Calculated properties

DFT-r2SCAN gives ZnIrSbO6 [P42nm] a size of the Ir NMR quadrupolar coupling C_Q of 522 MHz and a highest nuclear quadrupole resonance frequency of iridium of 261 MHz.
DFT-r2SCAN predicts that SrZn [Cmcm] has a size of the Zn NMR quadrupolar coupling C_Q of 10.0 MHz and a highest nuclear quadrupole resonance frequency of zinc of 2.90 MHz.
DFT-r2SCAN gives Ba5Mg2Zn [Pbam] a size of the Zn NMR quadrupolar coupling C_Q of 9.53 MHz and a highest nuclear quadrupole resonance frequency of zinc of 2.81 MHz.
r2SCAN+U gives Ba2MnPoO6 [Fm-3m] a size of the Mn NMR quadrupolar coupling C_Q of 0.928 MHz, a highest nuclear quadrupole resonance frequency of manganese of 0.278 MHz and a V_zz at the Po nucleus of -0.57 ×10²¹ V/m².
DFT-r2SCAN predicts that LaOsSi [P4/nmm] has a size of the Os NMR quadrupolar coupling C_Q of 342 MHz and a highest nuclear quadrupole resonance frequency of osmium of 171 MHz.
DFT-r2SCAN gives AlCaIrSi2 [I-4m2] a size of the Ir NMR quadrupolar coupling C_Q of 115 MHz, a highest nuclear quadrupole resonance frequency of iridium of 57.4 MHz and a Si-site field-gradient asymmetry parameter of 0.56.
DFT-r2SCAN predicts that EuIrP [P2_13] has a size of the Ir NMR quadrupolar coupling C_Q of 674 MHz and a highest nuclear quadrupole resonance frequency of iridium of 337 MHz.
DFT-r2SCAN gives CeCoOs [Imma] a size of the Os NMR quadrupolar coupling C_Q of 498 MHz and a highest nuclear quadrupole resonance frequency of osmium of 256 MHz.
DFT-r2SCAN predicts that C2Cs2HgO6 [C2/m] has a size of the Hg NMR quadrupolar coupling C_Q of 578 MHz, a highest nuclear quadrupole resonance frequency of mercury of 291 MHz and a V_zz at the C nucleus of 3.33 ×10²¹ V/m².
DFT-r2SCAN predicts that AuCuLa2 [Amm2] has a size of the Au NMR quadrupolar coupling C_Q of 327 MHz and a highest nuclear quadrupole resonance frequency of gold of 164 MHz.
DFT-r2SCAN predicts that CaLa3Zn2 [P4/mmm] has a size of the Zn NMR quadrupolar coupling C_Q of 1.20 MHz and a highest nuclear quadrupole resonance frequency of zinc of 0.361 MHz.
DFT-r2SCAN gives AuNb2Ru [P4/mmm] a size of the Ru NMR quadrupolar coupling C_Q of 15.0 MHz, a highest nuclear quadrupole resonance frequency of ruthenium of 4.51 MHz, a V_zz at the Au nucleus of -4.51 ×10²¹ V/m², an Au-site field-gradient asymmetry parameter of 0.00, a size of the Au NMR quadrupolar coupling C_Q of 59.6 MHz and a highest nuclear quadrupole resonance frequency of gold of 29.8 MHz.